r2SCAN meta-GGA predicts that Ca2Pd6P3 (space group P-62m, No. 189) has a position of the reflectivity dip of 580 nm and a reflectance at the local minimum of the reflection spectrum of 50 %.
r2SCAN meta-GGA predicts that PdZn2Al (space group P63/mmc, No. 194) has a position of the reflectivity dip of 550 nm and a reflectance at the local minimum of the reflection spectrum of 46 %.
r2SCAN meta-GGA predicts that Ag6CrSiO8 (space group I41/amd, No. 141) has a position of the reflectivity dip of 520 nm and a reflectance at the local minimum of the reflection spectrum of 21 %.
r2SCAN meta-GGA predicts that Ti5Ta5Mo2 (space group C2/m, No. 12) has a position of the reflectivity dip of 500 nm and a reflectance at the local minimum of the reflection spectrum of 47 %.
r2SCAN meta-GGA gives CuBSe2 (space group C2/m, No. 12) a position of the reflectivity dip of 520 nm and a reflectance at the local minimum of the reflection spectrum of 14 %.
r2SCAN meta-GGA predicts that LaPt2Cu (space group R-3m, No. 166) has a position of the reflectivity dip of 720 nm and a reflectance at the local minimum of the reflection spectrum of 45 %.
r2SCAN meta-GGA predicts that La3Ni7Ag2 (space group R-3m) has a position of the reflectivity dip of 390 nm and a reflectance at the local minimum of the reflection spectrum of 52 %.
r2SCAN meta-GGA gives BaMg2ZnIn (space group I4mm, No. 107) a position of the reflectivity dip of 410 nm and a reflectance at the local minimum of the reflection spectrum of 48 %.
r2SCAN meta-GGA gives ordered SrIn2.5Ga1.5 (space group P-4m2, No. 115) a position of the reflectivity dip of 560 nm and a reflectance at the local minimum of the reflection spectrum of 59 %.
r2SCAN meta-GGA predicts that CaAg2Ga4 (space group C2/m, No. 12) has a position of the reflectivity dip of 510 nm and a reflectance at the local minimum of the reflection spectrum of 65 %.
r2SCAN meta-GGA gives Sr3Cu4Ga4 (space group I-43m, No. 217) a position of the reflectivity dip of 660 nm and a reflectance at the local minimum of the reflection spectrum of 56 %.
r2SCAN meta-GGA gives BaAgAuIn (space group R3m, No. 160) a position of the reflectivity dip of 420 nm and a reflectance at the local minimum of the reflection spectrum of 26 %.
r2SCAN meta-GGA predicts that Y5W2C7 (space group Cmmm) has a position of the reflectivity dip of 670 nm and a reflectance at the local minimum of the reflection spectrum of 39 %.
r2SCAN meta-GGA gives SrNbNiAs2 (space group I-4m2) a position of the reflectivity dip of 700 nm and a reflectance at the local minimum of the reflection spectrum of 37 %.
r2SCAN meta-GGA gives Ti6NiC4 (space group Cmcm, No. 63) a position of the reflectivity dip of 610 nm and a reflectance at the local minimum of the reflection spectrum of 44 %.
r2SCAN meta-GGA gives PtCuIn4 (space group P4/mmm, No. 123) a position of the reflectivity dip of 550 nm and a reflectance at the local minimum of the reflection spectrum of 60 %.
r2SCAN meta-GGA gives BaSrAl2Si2 (space group P-3m1, No. 164) a position of the reflectivity dip of 740 nm and a reflectance at the local minimum of the reflection spectrum of 26 %.
r2SCAN meta-GGA gives BaLaAl4 (space group F-43m, No. 216) a position of the reflectivity dip of 410 nm and a reflectance at the local minimum of the reflection spectrum of 54 %.
r2SCAN meta-GGA predicts that Zr3Tc (space group Immm) has a position of the reflectivity dip of 580 nm and a reflectance at the local minimum of the reflection spectrum of 53 %.
r2SCAN meta-GGA gives Pt2InSn (space group P-6m2, No. 187) a position of the reflectivity dip of 480 nm and a reflectance at the local minimum of the reflection spectrum of 44 %.
r2SCAN meta-GGA gives La2NiAl6Si4 (space group R-3m, No. 166) a position of the reflectivity dip of 560 nm and a reflectance at the local minimum of the reflection spectrum of 45 %.
r²SCAN+rVV10 gives La4PTe3 (space group I4/mmm) a position of the reflectivity dip of 710 nm and a reflectance at the local minimum of the reflection spectrum of 11 %.
r2SCAN meta-GGA gives Hf6Ru5Rh (space group Immm, No. 71) a position of the reflectivity dip of 460 nm and a reflectance at the local minimum of the reflection spectrum of 42 %.
r2SCAN meta-GGA predicts that WMo2Cr3 (space group Cmmm, No. 65) has a position of the reflectivity dip of 430 nm and a reflectance at the local minimum of the reflection spectrum of 57 %.